Computed values

[transition-state theory on r2SCAN+rVV10] bare TiN(100), bis(tert-butylimido)bis(dimethylamido)molybdenum adsorbed on a full inhibitor layer of butanal (bound by butanal → C4H7O* + ½ H2; 5.6 per nm²), less one molecule per cell,, 1.78 nm² cell, gas at 10 Pa (remark: not checked against measurements; with estimated vibrations): log₁₀ of the equilibrium fractional surface coverage of the undissociated molecule at 250 °C, reactions excluded = -8.7
[transition-state theory on optB88-vdW//r2SCAN+rVV10] hydroxylated monoclinic ZrO2(-111), with 4.5 bridging OH per nm², carrying the product of O-H* + Ru(EtCp)2 → O-Ru(EtCp)* + EtCpH, H2 adsorbed, 1.33 nm² supercell, gas pressure 10 Pa (remark: not checked against measurements; the precursor's own reaction is doubtful): log₁₀ of the equilibrium fractional surface coverage of the undissociated molecule at 250 °C, reactions excluded = -10.0
[transition-state theory on r2SCAN+rVV10] bare cubic TaN(100), distorted, MoF6 adsorbed, 1.54 nm² supercell, gas pressure 10 Pa (remark: not checked against measurements; a structure isn't fully relaxed; the ideal slab's distortion is peculiar to this cell): log₁₀ of the equilibrium fractional surface coverage of the undissociated molecule at 250 °C, reactions excluded = 0.0
[transition-state theory on ωB97M-V//r2SCAN+rVV10] methyl-functionalized amorphous SiO2 (model of SiOCH) with 2.8 Si-CH3/nm² and 1.4 OH/nm², dicarbonyl(methylcyclopentadienyl)(nitrosyl)molybdenum adsorbed, 1.45 nm² supercell, gas pressure 10 Pa (remark: not checked against measurements; one patch of a glass that a learned potential made; the slab may have a lower form): log₁₀ of the equilibrium fractional surface coverage of the undissociated molecule at 250 °C, reactions excluded = -6.5
[transition-state theory on rev-vdW-DF2//r2SCAN+rVV10] bare Ru(0001) slab, MoO2Cl2 adsorbed on a full inhibitor layer of acetic acid (bound by AcOH → C2H3O2* + ½ H2; 7.6 per nm²), less one molecule per cell,, 1.57 nm² supercell, gas pressure 10 Pa (remark: not checked against measurements; the adsorbed precursor is ionized, so this holds only at about one per cell; with estimated vibrations): log₁₀ of the equilibrium fractional surface coverage of the undissociated molecule at 400 °C, reactions excluded = -8.7
[transition-state theory on rev-vdW-DF2//r2SCAN+rVV10] bare W(110), (cyclopentadienyl)tris(dimethylamido)hafnium adsorbed on a full inhibitor layer of benzenethiol (bound by PhSH → C6H5* + S* + ½ H2; 2.0 per nm²), 1.48 nm² cell, gas at 10 Pa (remark: not checked against measurements; with estimated vibrations): log₁₀ of the equilibrium fractional surface coverage of the undissociated molecule at 250 °C, reactions excluded = -7.5
[transition-state theory on r2SCAN+rVV10] amorphous Si3N4 with 4.3 NH2 and 4.3 NH per nm², tetrakis(ethylmethylamido)hafnium adsorbed on a full inhibitor layer of acetylacetone (enol) (bound by Hacac + NH2* → C5H7O2* + NH3; 3.4 per nm²), 1.16 nm² cell, gas at 10 Pa (remark: not checked against measurements; one patch of a glass that a learned potential made; the slab has a lower form; with estimated vibrations): log₁₀ of the equilibrium fractional surface coverage of the undissociated molecule at 250 °C, reactions excluded = -9.5
[transition-state theory on r2SCAN+rVV10] amorphous HfO2 with 6.7 OH per nm², HfCl4 adsorbed on a full inhibitor layer of ethanethiol (bound by EtSH + OH* → C2H5S* + H2O; 3.3 per nm²), 1.19 nm² cell, gas at 10 Pa (remark: not checked against measurements; one patch of a glass that a learned potential made; with estimated vibrations): log₁₀ of the equilibrium fractional surface coverage of the undissociated molecule at 250 °C, reactions excluded = -0.6